We ran HSE06 on CoPdNi₄ in Pm, monoclinic and found that its calculated band gap is 0.00 eV.
When InAlPAs in Pmm2, orthorhombic is calculated with TPSSh, the calculated minimum direct energy gap is 1.784 eV.
We ran PBEsol on CdZn₄S₂Se₃ in R3m, rhombohedral (biaxial ε∥ = -2.4%, (0001) plane) and found that its volume per atom is 21.5 Å^3/atom.
We ran HSE06+D3(BJ) on C₄H₁₂Br₆O₄Ta₂ in P1̄, triclinic (at 1 GPa) (remark: doubtful) and found that its hole effective mass (harmonic mean over directions) is 4.252 m₀.
We ran r2SCAN+D3(BJ) on montroydite (HgO) in Pnma (-2.4% uniaxial strain along [010]) and found that its strong-absorption edge at α = 10 × 10⁴ cm⁻¹ is 2.803 eV, its spectral reflectance at 589 nm is 21.43 %, its index of refraction at 589 nm is 2.696, its extinction coefficient at 589 nm is 0.254, its index of refraction at 193 nm is 1.844 and its extinction coefficient at 193 nm is 1.131. In experiments on unstrained HgO (yellow, Pnma), the refractive index is 2.37.
We ran r2SCAN on In₆N₄PAs in P3m1, trigonal and found that its density is 6.216 g/cc, its average nearest-neighbor distance ⟨dNN⟩ is 2.250 angstrom, its cell length a is 3.750 angstrom, its c-axis length is 18.67 angstrom and its mean radius of the first coordination shell around the indium site is 2.275 angstrom.
When Al₂B₂P₃As in P3m1, trigonal is calculated with HSE06 (remark: doubtful: it includes the strain energy of another functional's geometry), the formation enthalpy is -0.23 eV per atom.
We ran HSE06 on AuSn₄InSb₄ in P2, monoclinic (at 6 GPa) and found that its calculated band gap is 0.00 eV.
When LaCdPS in R3̄m, rhombohedral is calculated with BEEF-vdW, the electron effective mass m* is 0.19 m₀.
When Hf₂Cu₂AlSiAs₂ in P4̄m2, tetragonal is calculated with r2SCAN, the density of electronic states g(E) within roughly 0.2 eV on either side of the Fermi level is 0.220 states/eV per atom, the Hill shear modulus is 73.00 GPa, the Young's modulus (Voigt–Reuss–Hill average) is 184.3 GPa, the elastic modulus C11 is 236.1 GPa, the elastic modulus C12 is 105.5 GPa and the elastic modulus C13 is 87.14 GPa.
We ran r2SCAN on monoclinic perovskite BiMnO₃ in C2/c, monoclinic (ferromagnetic (100) sheets with alternating magnetization) and found that its density is 8.518 g/cc and its average nearest-neighbor distance ⟨dNN⟩ is 2.000 angstrom. Experimentally, BiMnO3 (perovskite) has a density of 8.43 g/cm³ (from unit-cell volume).
We ran r2SCAN+SOC on ZrV₂WN₂ in I4̄m2, tetragonal and found that its calculated band gap is 0.00 eV.
We ran PBEsol on Pb6Zn2TeSSe6 in I4mm and found that its calculated band gap is 0.00 eV.
We ran HSE06 on WRu₄NiAl₂ in R3̄m, rhombohedral and found that its volume per atom is 13.3 Å^3/atom.
We ran PBEsol on AlNb₄Mo₅ in P4/mmm, tetragonal and found that its density of electronic states g(E) within roughly 0.2 eV on either side of the Fermi level is 0.939 states/eV per atom.
We ran HSE06 on BeZnSe₂ in Cc, monoclinic and found that its formation enthalpy is -0.88 eV per atom.